First-principles data

Q: What does SevenNet-0+D3(BJ) (machine-learned potential) give for NaAlSiO4 (space group I-4) (on the lattice of AgAlSiO4)?
A: The K0 is 54 GPa.
Measurements on unstrained NaAlSiO4 (calcium ferrite type, Pnma) find a bulk modulus of 185 GPa (polycrystal, third-order Birch-Murnaghan fit, K' refined, diamond anvil cell XRD).

Q: What does PET-OMat-S (machine-learned potential) give for Fe8Co3Pt2Ni3 (space group #38)?
A: The K0 is 167 GPa.

Q: What does WC give for wurtzite ZnTe (space group P63mc)?
A: The K0 is 51 GPa.
In the lab, ZnTe (zincblende, F-43m) shows a bulk modulus of 51 GPa.

Q: What does DFT-r2SCAN give for Co5Ti6 (space group #71) (lattice parameters set to Co5Al6 values)?
A: The K0 is 253 GPa.